Relaxed structures from a DFT study of Ti substituting for Co at the coincidence interface of Si-terminated CoSi2(111) with two sheets of graphene

They can include metastable forms and reference structures, such as a clean host or a free molecule. Learned potentials proposed many of the starting structures, and made any amorphous part.

A slab (C84Co36Si72), relaxed in r2SCAN+rVV10 with the first 69 atoms held:
192
Lattice="5.6295 9.7506 0 -11.259 0 0 0 0 30.24" pbc="T T F"
C -9.938 0.454 9.83
C -2.432 0.453 9.834
C -4.844 0.918 9.834
C -1.091 0.918 9.83
C -7.257 1.382 9.833
C -3.504 1.382 9.837
C -9.669 1.847 9.827
C -5.916 1.847 9.832
C -8.33 2.31 9.832
C -0.823 2.311 9.827
C -3.235 2.775 9.834
C 0.517 2.775 9.83
C -5.648 3.239 9.827
C -1.894 3.239 9.832
C -8.061 3.704 9.834
C -4.308 3.704 9.83
C -6.72 4.168 9.83
C 0.786 4.169 9.834
C -1.627 4.632 9.833
C 2.126 4.632 9.837
C -4.04 5.097 9.827
C -0.287 5.098 9.832
C -6.452 5.561 9.827
C -2.7 5.56 9.832
C -5.112 6.025 9.83
C 2.394 6.025 9.834
C -0.019 6.489 9.827
C 3.735 6.489 9.832
C -2.432 6.954 9.834
C 1.321 6.954 9.83
C -4.844 7.419 9.834
C -1.091 7.419 9.83
C -3.504 7.883 9.837
C 4.002 7.883 9.833
C -5.916 8.348 9.832
C 1.59 8.347 9.827
C -0.823 8.812 9.827
C 2.929 8.811 9.832
C -3.236 9.276 9.834
C 0.517 9.275 9.83
C -1.895 9.74 9.832
C 5.611 9.74 9.827
Si -9.134 0.296 13.237
Si -5.378 0.299 13.237
Si -1.629 0.3 13.237
Si -3.504 3.547 13.237
Si 0.252 3.55 13.237
Si -7.258 3.551 13.237
Si -5.378 6.8 13.237
Si -1.629 6.801 13.237
Si 2.125 6.797 13.237
Co -9.133 2.464 13.892
Co -5.382 2.466 13.892
Co -1.626 2.467 13.892
Co -7.255 5.717 13.892
Co -3.503 5.714 13.892
Co 0.248 5.716 13.892
Co -5.382 8.966 13.892
Co -1.626 8.968 13.892
Co 2.126 8.964 13.892
Si -7.257 1.382 14.658
Si -3.504 1.382 14.655
Si 0.249 1.382 14.657
Si -5.38 4.632 14.657
Si -1.627 4.632 14.658
Si 2.126 4.632 14.655
Si -3.504 7.883 14.655
Si 0.249 7.883 14.657
Si 4.002 7.883 14.658
C -7.415 0.07 6.459
C -3.662 0.069 6.459
C -9.827 0.534 6.459
C -6.075 0.534 6.458
C -8.487 0.998 6.458
C -0.981 0.998 6.459
C -3.394 1.463 6.459
C 0.359 1.462 6.459
C -5.806 1.927 6.459
C -2.054 1.927 6.458
C -8.219 2.391 6.459
C -4.466 2.391 6.458
C -6.879 2.855 6.458
C 0.627 2.855 6.459
C -9.291 3.32 6.458
C -1.785 3.32 6.459
C -4.198 3.784 6.459
C -0.445 3.784 6.458
C -6.611 4.248 6.459
C -2.858 4.248 6.458
C -5.27 4.713 6.459
C 2.236 4.713 6.459
C -7.683 5.177 6.458
C -0.177 5.177 6.459
C -2.59 5.641 6.459
C 1.163 5.641 6.459
C -5.002 6.106 6.459
C -1.249 6.106 6.458
C -7.415 6.57 6.459
C -3.662 6.57 6.459
C -6.075 7.034 6.458
C 1.432 7.034 6.459
C -0.981 7.499 6.459
C 2.772 7.498 6.458
C -3.394 7.963 6.459
C 0.359 7.963 6.459
C -5.806 8.427 6.459
C -2.053 8.427 6.458
C -4.466 8.891 6.458
C 3.04 8.892 6.459
C 0.627 9.356 6.459
C 4.38 9.356 6.458
Si -9.133 2.464 16.178
Si -5.381 2.464 16.178
Si -1.627 2.464 16.178
Si -7.257 5.715 16.178
Si -3.504 5.714 16.178
Si 0.249 5.714 16.178
Si -5.381 8.965 16.178
Si -1.627 8.965 16.178
Si 2.126 8.964 16.178
Co -7.256 1.381 16.955
Co -3.503 1.381 16.953
Co 0.25 1.381 16.954
Co -5.38 4.631 16.954
Co -1.627 4.631 16.955
Co 2.127 4.631 16.953
Co -3.503 7.882 16.953
Co 0.25 7.882 16.954
Co 4.003 7.882 16.955
Si -9.133 0.298 17.687
Si -5.379 0.298 17.687
Si -1.627 0.298 17.687
Si -7.256 3.548 17.687
Si -3.503 3.548 17.687
Si 0.25 3.548 17.687
Si -5.379 6.798 17.687
Si -1.627 6.798 17.687
Si 2.127 6.798 17.687
Si -7.267 1.37 19.256
Si -3.514 1.37 19.255
Si 0.239 1.37 19.256
Si -5.391 4.62 19.256
Si -1.638 4.62 19.256
Si 2.115 4.62 19.255
Si -3.514 7.87 19.255
Si 0.239 7.87 19.256
Si 3.992 7.87 19.256
Co -9.144 0.286 19.989
Co -5.39 0.287 19.989
Co -1.638 0.287 19.988
Co -7.267 3.537 19.989
Co -3.514 3.537 19.989
Co 0.239 3.537 19.989
Co -5.39 6.787 19.989
Co -1.638 6.787 19.989
Co 2.115 6.787 19.988
Si -9.143 2.454 20.762
Si -5.39 2.454 20.762
Si -1.637 2.454 20.762
Si -7.266 5.704 20.762
Si -3.513 5.704 20.762
Si 0.24 5.704 20.762
Si -5.39 8.954 20.762
Si -1.637 8.954 20.762
Si 2.116 8.954 20.762
Si -9.144 0.286 22.29
Si -5.39 0.286 22.29
Si -1.637 0.286 22.29
Si -7.267 3.536 22.29
Si -3.513 3.536 22.29
Si 0.239 3.536 22.29
Si -5.39 6.786 22.29
Si -1.637 6.786 22.29
Si 2.116 6.786 22.29
Co -9.144 2.452 23.045
Co -5.39 2.452 23.045
Co -1.637 2.452 23.045
Co -7.267 5.702 23.045
Co -3.514 5.702 23.045
Co 0.239 5.702 23.045
Co -5.391 8.952 23.046
Co -1.638 8.952 23.045
Co 2.116 8.952 23.045
Si -7.267 1.368 23.701
Si -3.514 1.368 23.701
Si 0.239 1.368 23.701
Si -5.391 4.618 23.701
Si -1.638 4.619 23.701
Si 2.115 4.619 23.7
Si -3.515 7.869 23.701
Si 0.239 7.869 23.7
Si 3.991 7.868 23.701

A slab (C84Co35Si72Ti), relaxed in r2SCAN+rVV10 with the first 69 atoms held:
192
Lattice="5.6295 9.7506 0 -11.259 0 0 0 0 30.24" pbc="T T F"
C -9.938 0.454 9.83
C -2.432 0.453 9.834
C -4.844 0.918 9.834
C -1.091 0.918 9.83
C -7.257 1.382 9.833
C -3.504 1.382 9.837
C -9.669 1.847 9.827
C -5.916 1.847 9.832
C -8.33 2.31 9.832
C -0.823 2.311 9.827
C -3.235 2.775 9.834
C 0.517 2.775 9.83
C -5.648 3.239 9.827
C -1.894 3.239 9.832
C -8.061 3.704 9.834
C -4.308 3.704 9.83
C -6.72 4.168 9.83
C 0.786 4.169 9.834
C -1.627 4.632 9.833
C 2.126 4.632 9.837
C -4.04 5.097 9.827
C -0.287 5.098 9.832
C -6.452 5.561 9.827
C -2.7 5.56 9.832
C -5.112 6.025 9.83
C 2.394 6.025 9.834
C -0.019 6.489 9.827
C 3.735 6.489 9.832
C -2.432 6.954 9.834
C 1.321 6.954 9.83
C -4.844 7.419 9.834
C -1.091 7.419 9.83
C -3.504 7.883 9.837
C 4.002 7.883 9.833
C -5.916 8.348 9.832
C 1.59 8.347 9.827
C -0.823 8.812 9.827
C 2.929 8.811 9.832
C -3.236 9.276 9.834
C 0.517 9.275 9.83
C -1.895 9.74 9.832
C 5.611 9.74 9.827
Si -9.134 0.296 13.237
Si -5.378 0.299 13.237
Si -1.629 0.3 13.237
Si -3.504 3.547 13.237
Si 0.252 3.55 13.237
Si -7.258 3.551 13.237
Si -5.378 6.8 13.237
Si -1.629 6.801 13.237
Si 2.125 6.797 13.237
Co -9.133 2.464 13.892
Co -5.382 2.466 13.892
Co -1.626 2.467 13.892
Co -7.255 5.717 13.892
Co -3.503 5.714 13.892
Co 0.248 5.716 13.892
Co -5.382 8.966 13.892
Co -1.626 8.968 13.892
Co 2.126 8.964 13.892
Si -7.257 1.382 14.658
Si -3.504 1.382 14.655
Si 0.249 1.382 14.657
Si -5.38 4.632 14.657
Si -1.627 4.632 14.658
Si 2.126 4.632 14.655
Si -3.504 7.883 14.655
Si 0.249 7.883 14.657
Si 4.002 7.883 14.658
C -6.28 0.399 6.459
C -2.527 0.398 6.459
C -8.692 0.863 6.459
C -4.939 0.863 6.459
C -7.352 1.327 6.459
C 0.154 1.327 6.458
C -9.765 1.791 6.459
C -2.259 1.791 6.459
C -4.671 2.256 6.459
C -0.918 2.256 6.459
C -7.084 2.72 6.459
C -3.331 2.72 6.459
C -5.744 3.184 6.459
C 1.762 3.184 6.459
C -8.156 3.649 6.459
C -0.65 3.649 6.459
C -3.063 4.113 6.459
C 0.69 4.113 6.459
C -5.475 4.577 6.458
C -1.722 4.577 6.459
C -7.888 5.042 6.459
C -4.135 5.042 6.459
C -6.548 5.506 6.459
C 0.958 5.506 6.459
C -1.454 5.97 6.459
C 2.299 5.97 6.459
C -3.867 6.435 6.459
C -0.114 6.434 6.459
C -6.28 6.899 6.459
C -2.527 6.899 6.459
C -4.939 7.363 6.459
C 2.567 7.363 6.459
C 0.154 7.828 6.458
C 3.907 7.827 6.459
C -2.259 8.292 6.459
C 1.494 8.292 6.459
C -4.671 8.756 6.459
C -0.918 8.756 6.459
C -3.331 9.22 6.459
C 4.175 9.22 6.459
C 1.762 9.685 6.459
C 5.515 9.685 6.459
Si -9.131 2.469 16.178
Si -5.382 2.478 16.183
Si -1.632 2.469 16.178
Si -7.254 5.714 16.18
Si -3.508 5.713 16.18
Si 0.248 5.713 16.179
Si -5.382 8.962 16.177
Si -1.63 8.963 16.178
Si 2.127 8.962 16.178
Co 0.248 1.386 16.934
Co -7.256 1.384 16.953
Co -3.507 1.384 16.951
Co -5.381 4.644 16.981
Co -1.628 4.632 16.957
Co 2.126 4.632 16.956
Co -3.509 7.876 16.953
Co 0.248 7.879 16.952
Co 4.005 7.876 16.954
Si -9.137 0.298 17.68
Si -5.382 0.298 17.692
Si -1.627 0.298 17.679
Si -7.256 3.548 17.704
Si -3.506 3.548 17.703
Si 0.248 3.545 17.704
Si -5.382 6.805 17.744
Si -1.63 6.799 17.695
Si 2.126 6.799 17.695
Si -7.261 1.372 19.249
Si -3.516 1.371 19.248
Si 0.241 1.367 19.221
Si -3.514 7.873 19.248
Si 0.242 7.87 19.245
Si 3.997 7.873 19.248
Si -1.631 4.621 19.254
Si 2.115 4.621 19.253
Si -5.388 4.653 19.291
Co -9.146 0.29 19.968
Co -5.389 0.284 20.001
Co -1.632 0.289 19.967
Co -7.275 3.535 20.011
Co -3.501 3.534 20.011
Co 0.242 3.523 20.011
Co -1.64 6.789 20
Co 2.123 6.789 20
Co -5.388 6.849 20.085
Si 0.241 5.712 20.736
Si -9.144 2.449 20.785
Si -1.631 2.448 20.784
Si -5.388 2.457 20.764
Si -7.263 5.705 20.774
Si -3.514 5.705 20.774
Si -1.637 8.951 20.756
Si 2.118 8.95 20.757
Si -5.389 9.014 20.889
Si -9.087 0.281 22.195
Si -1.691 0.279 22.195
Si -5.389 0.271 22.29
Si -7.299 3.505 22.313
Si -3.477 3.504 22.312
Si 0.242 3.549 22.254
Si -1.642 6.788 22.293
Si 2.123 6.788 22.292
Si -5.388 6.893 22.397
Co -5.388 2.452 23.047
Co -7.259 5.668 23.048
Co -3.519 5.667 23.048
Co 0.24 5.711 23.011
Co -9.188 2.354 23.142
Co -1.587 2.353 23.141
Co -1.66 8.96 23.07
Co 2.139 8.959 23.07
Si -7.198 1.378 23.697
Si -3.579 1.378 23.697
Si -5.39 4.59 23.668
Si -1.626 4.605 23.674
Si 2.107 4.606 23.674
Si 0.24 7.877 23.699
Ti -5.388 9.436 23.71
Si -3.437 7.745 23.8
Si 3.918 7.746 23.798
Si 0.241 2.183 24.317

A slab (C84Co35Si72Ti), relaxed in r2SCAN+rVV10 with the first 69 atoms held:
192
Lattice="5.6295 9.7506 0 -11.259 0 0 0 0 30.24" pbc="T T F"
C -9.938 0.454 9.83
C -2.432 0.453 9.834
C -4.844 0.918 9.834
C -1.091 0.918 9.83
C -7.257 1.382 9.833
C -3.504 1.382 9.837
C -9.669 1.847 9.827
C -5.916 1.847 9.832
C -8.33 2.31 9.832
C -0.823 2.311 9.827
C -3.235 2.775 9.834
C 0.517 2.775 9.83
C -5.648 3.239 9.827
C -1.894 3.239 9.832
C -8.061 3.704 9.834
C -4.308 3.704 9.83
C -6.72 4.168 9.83
C 0.786 4.169 9.834
C -1.627 4.632 9.833
C 2.126 4.632 9.837
C -4.04 5.097 9.827
C -0.287 5.098 9.832
C -6.452 5.561 9.827
C -2.7 5.56 9.832
C -5.112 6.025 9.83
C 2.394 6.025 9.834
C -0.019 6.489 9.827
C 3.735 6.489 9.832
C -2.432 6.954 9.834
C 1.321 6.954 9.83
C -4.844 7.419 9.834
C -1.091 7.419 9.83
C -3.504 7.883 9.837
C 4.002 7.883 9.833
C -5.916 8.348 9.832
C 1.59 8.347 9.827
C -0.823 8.812 9.827
C 2.929 8.811 9.832
C -3.236 9.276 9.834
C 0.517 9.275 9.83
C -1.895 9.74 9.832
C 5.611 9.74 9.827
Si -9.134 0.296 13.237
Si -5.378 0.299 13.237
Si -1.629 0.3 13.237
Si -3.504 3.547 13.237
Si 0.252 3.55 13.237
Si -7.258 3.551 13.237
Si -5.378 6.8 13.237
Si -1.629 6.801 13.237
Si 2.125 6.797 13.237
Co -9.133 2.464 13.892
Co -5.382 2.466 13.892
Co -1.626 2.467 13.892
Co -7.255 5.717 13.892
Co -3.503 5.714 13.892
Co 0.248 5.716 13.892
Co -5.382 8.966 13.892
Co -1.626 8.968 13.892
Co 2.126 8.964 13.892
Si -7.257 1.382 14.658
Si -3.504 1.382 14.655
Si 0.249 1.382 14.657
Si -5.38 4.632 14.657
Si -1.627 4.632 14.658
Si 2.126 4.632 14.655
Si -3.504 7.883 14.655
Si 0.249 7.883 14.657
Si 4.002 7.883 14.658
C -6.22 0.426 6.461
C -2.467 0.426 6.461
C -8.633 0.89 6.461
C -4.88 0.89 6.461
C -7.293 1.355 6.461
C 0.213 1.355 6.46
C -9.705 1.819 6.461
C -2.199 1.819 6.461
C -4.612 2.283 6.461
C -0.859 2.283 6.461
C -7.025 2.748 6.461
C -3.272 2.748 6.461
C -5.684 3.212 6.461
C 1.822 3.212 6.461
C -8.097 3.676 6.461
C -0.591 3.676 6.461
C -3.003 4.141 6.461
C 0.749 4.141 6.461
C -5.416 4.605 6.46
C -1.663 4.605 6.461
C -7.829 5.069 6.461
C -4.076 5.069 6.461
C -6.489 5.534 6.461
C 1.018 5.534 6.461
C -1.395 5.998 6.461
C 2.358 5.998 6.461
C -3.808 6.462 6.461
C -0.055 6.462 6.461
C -6.22 6.927 6.461
C -2.467 6.926 6.461
C -4.88 7.391 6.461
C 2.626 7.391 6.461
C 0.213 7.855 6.46
C 3.966 7.855 6.461
C -2.199 8.319 6.461
C 1.554 8.319 6.461
C -4.612 8.784 6.461
C -0.859 8.784 6.461
C -3.272 9.248 6.461
C 4.234 9.248 6.461
C 1.822 9.712 6.461
C 5.575 9.712 6.461
Si -9.136 2.466 16.18
Si -5.385 2.467 16.184
Si -1.618 2.469 16.18
Si -7.256 5.72 16.18
Si -3.503 5.719 16.17
Si 0.252 5.716 16.18
Si -5.382 8.967 16.165
Si -1.63 8.964 16.17
Si 2.128 8.957 16.18
Co -3.496 1.378 16.95
Co -3.506 7.885 16.934
Co -7.267 1.375 16.973
Co 0.253 1.377 16.965
Co -5.379 4.643 16.97
Co -1.627 4.64 16.962
Co 2.127 4.633 16.955
Co 0.242 7.881 16.963
Co 4.009 7.883 16.965
Si -9.137 0.307 17.747
Si -5.373 0.303 17.687
Si -1.629 0.3 17.714
Si -7.258 3.55 17.705
Si -3.502 3.542 17.687
Si 0.251 3.548 17.705
Si -5.391 6.795 17.743
Si -1.62 6.795 17.732
Si 2.127 6.8 17.704
Si -3.509 7.878 19.113
Si -7.281 1.386 19.269
Si -3.491 1.369 19.252
Si 0.265 1.386 19.252
Si -5.4 4.639 19.265
Si -1.609 4.637 19.256
Si 2.124 4.627 19.254
Si 0.248 7.856 19.256
Si 4 7.856 19.251
Co -5.363 0.299 19.983
Co -1.628 0.292 20.026
Co -7.267 3.548 20.016
Co -3.5 3.524 19.983
Co 0.251 3.545 20.016
Co 2.123 6.789 20.016
Co -9.146 0.262 20.098
Co -5.362 6.814 20.092
Co -1.661 6.811 20.075
Si -9.132 2.467 20.8
Si -5.381 2.459 20.76
Si -1.632 2.464 20.778
Si -3.511 5.557 20.768
Si -7.265 5.703 20.799
Si 0.259 5.702 20.78
Si -5.501 9.024 20.777
Si -1.497 9.04 20.77
Si 2.117 8.959 20.777
Ti -3.496 7.873 21.6
Si -5.379 0.287 22.32
Si -1.603 0.277 22.348
Si -3.498 3.545 22.32
Si -7.279 3.556 22.319
Si 0.26 3.556 22.31
Si 2.118 6.777 22.31
Si -9.152 0.415 22.444
Si -5.5 6.748 22.436
Si -1.482 6.71 22.378
Co -5.383 2.461 23.04
Co -1.638 2.431 23.073
Co -9.132 2.468 23.125
Co -7.265 5.705 23.123
Co -3.518 5.748 23.133
Co 0.28 5.69 23.097
Co -1.663 8.952 23.136
Co 2.143 8.982 23.072
Si -7.201 1.409 23.741
Si -3.543 1.398 23.703
Si -5.382 4.562 23.74
Si -1.625 4.583 23.742
Si 0.289 7.894 23.744
Si 0.224 1.52 23.781
Si 2.134 4.621 23.787
Si 3.866 7.828 23.775
Si -3.029 7.603 24.244

A slab (C84Co36Si72), relaxed in r2SCAN+rVV10 with the first 69 atoms held:
192
Lattice="5.6295 9.7506 0 -11.259 0 0 0 0 30.24" pbc="T T F"
C -9.938 0.454 9.83
C -2.432 0.453 9.834
C -4.844 0.918 9.834
C -1.091 0.918 9.83
C -7.257 1.382 9.833
C -3.504 1.382 9.837
C -9.669 1.847 9.827
C -5.916 1.847 9.832
C -8.33 2.31 9.832
C -0.823 2.311 9.827
C -3.235 2.775 9.834
C 0.517 2.775 9.83
C -5.648 3.239 9.827
C -1.894 3.239 9.832
C -8.061 3.704 9.834
C -4.308 3.704 9.83
C -6.72 4.168 9.83
C 0.786 4.169 9.834
C -1.627 4.632 9.833
C 2.126 4.632 9.837
C -4.04 5.097 9.827
C -0.287 5.098 9.832
C -6.452 5.561 9.827
C -2.7 5.56 9.832
C -5.112 6.025 9.83
C 2.394 6.025 9.834
C -0.019 6.489 9.827
C 3.735 6.489 9.832
C -2.432 6.954 9.834
C 1.321 6.954 9.83
C -4.844 7.419 9.834
C -1.091 7.419 9.83
C -3.504 7.883 9.837
C 4.002 7.883 9.833
C -5.916 8.348 9.832
C 1.59 8.347 9.827
C -0.823 8.812 9.827
C 2.929 8.811 9.832
C -3.236 9.276 9.834
C 0.517 9.275 9.83
C -1.895 9.74 9.832
C 5.611 9.74 9.827
Si -9.134 0.296 13.237
Si -5.378 0.299 13.237
Si -1.629 0.3 13.237
Si -3.504 3.547 13.237
Si 0.252 3.55 13.237
Si -7.258 3.551 13.237
Si -5.378 6.8 13.237
Si -1.629 6.801 13.237
Si 2.125 6.797 13.237
Co -9.133 2.464 13.892
Co -5.382 2.466 13.892
Co -1.626 2.467 13.892
Co -7.255 5.717 13.892
Co -3.503 5.714 13.892
Co 0.248 5.716 13.892
Co -5.382 8.966 13.892
Co -1.626 8.968 13.892
Co 2.126 8.964 13.892
Si -7.257 1.382 14.658
Si -3.504 1.382 14.655
Si 0.249 1.382 14.657
Si -5.38 4.632 14.657
Si -1.627 4.632 14.658
Si 2.126 4.632 14.655
Si -3.504 7.883 14.655
Si 0.249 7.883 14.657
Si 4.002 7.883 14.658
C -6.3 0.389 6.46
C -2.547 0.389 6.46
C -8.712 0.853 6.46
C -4.959 0.853 6.46
C -7.372 1.317 6.46
C 0.134 1.317 6.459
C -9.785 1.782 6.46
C -2.279 1.782 6.46
C -4.691 2.246 6.46
C -0.938 2.246 6.46
C -7.104 2.71 6.46
C -3.351 2.71 6.46
C -5.764 3.175 6.46
C 1.742 3.175 6.46
C -8.176 3.639 6.46
C -0.67 3.639 6.46
C -3.083 4.103 6.46
C 0.67 4.103 6.46
C -5.495 4.567 6.459
C -1.743 4.567 6.46
C -7.908 5.032 6.46
C -4.155 5.032 6.46
C -6.568 5.496 6.46
C 0.938 5.496 6.46
C -1.474 5.96 6.46
C 2.279 5.96 6.46
C -3.887 6.425 6.46
C -0.134 6.425 6.46
C -6.3 6.889 6.46
C -2.547 6.889 6.46
C -4.959 7.353 6.46
C 2.547 7.353 6.46
C 0.134 7.818 6.459
C 3.887 7.818 6.46
C -2.279 8.282 6.46
C 1.474 8.282 6.46
C -4.691 8.746 6.46
C -0.938 8.746 6.46
C -3.351 9.211 6.46
C 4.155 9.211 6.46
C 1.742 9.675 6.46
C 5.495 9.675 6.46
Si -9.137 2.464 16.175
Si -5.385 2.465 16.182
Si -1.62 2.467 16.179
Si -7.257 5.718 16.174
Si -3.504 5.713 16.177
Si 0.25 5.715 16.174
Si -5.385 8.968 16.175
Si -1.628 8.965 16.177
Si 2.127 8.956 16.179
Co -3.506 7.882 16.928
Co -7.268 1.378 16.967
Co -3.497 1.377 16.952
Co 0.253 1.38 16.965
Co -5.383 4.641 16.965
Co -1.624 4.638 16.962
Co 2.127 4.632 16.957
Co 0.243 7.876 16.962
Co 4.006 7.879 16.965
Si -9.137 0.301 17.719
Si -5.38 0.298 17.682
Si -1.626 0.297 17.715
Si -7.257 3.548 17.692
Si -3.502 3.547 17.682
Si 0.253 3.55 17.692
Si -5.386 6.797 17.719
Si -1.626 6.796 17.711
Si 2.125 6.795 17.691
Si -3.481 1.358 19.248
Si 0.256 1.38 19.25
Si -3.513 7.877 19.15
Si -7.276 1.373 19.264
Si -5.392 4.636 19.263
Si -1.625 4.633 19.257
Si 2.119 4.625 19.251
Si 0.239 7.863 19.257
Si 3.998 7.859 19.251
Co -5.361 0.301 19.976
Co -1.623 0.284 20.035
Co -7.269 3.544 19.995
Co -3.506 3.513 19.975
Co 0.248 3.544 19.999
Co 2.118 6.785 19.999
Co -9.151 0.235 20.062
Co -5.343 6.827 20.062
Co -1.69 6.823 20.051
Si -3.511 5.609 20.743
Si -5.444 8.991 20.737
Si -1.549 9.007 20.742
Si -9.134 2.454 20.77
Si -5.386 2.457 20.753
Si -1.635 2.463 20.768
Si -7.258 5.705 20.768
Si 0.238 5.71 20.765
Si 2.113 8.956 20.768
Co -3.562 7.904 21.56
Si -5.386 0.279 22.293
Si -1.574 0.255 22.341
Si -3.5 3.545 22.292
Si 0.251 3.543 22.297
Si -7.28 3.551 22.296
Si -1.549 6.742 22.344
Si 2.121 6.783 22.297
Si -9.155 0.341 22.352
Si -5.438 6.78 22.354
Co -5.384 2.455 23.037
Co -3.523 5.764 23.022
Co -1.69 8.941 23.022
Co -9.138 2.431 23.083
Co -1.642 2.427 23.06
Co -7.242 5.718 23.08
Co 0.277 5.687 23.06
Co 2.139 8.978 23.059
Si -7.215 1.379 23.683
Si -3.54 1.39 23.671
Si 0.225 1.461 23.728
Si -5.367 4.579 23.682
Si -1.639 4.604 23.693
Si 2.148 4.606 23.735
Si 3.916 7.848 23.724
Si 0.256 7.888 23.695
Si -3.265 7.732 24.018
